With LAK on r2SCAN geometries, we obtain for a Zn atom (bonded to 4 O at 1.95 to 2.02 Å) in amorphous InGaZnO₄ quenched at 270 K/ps (defect-free, quenched sample 3) (remark: such values missed their lab check; a learned potential made the glass) a ⁶⁷Zn quadrupole coupling C_Q (eQV_zz/h) of -21.5 MHz.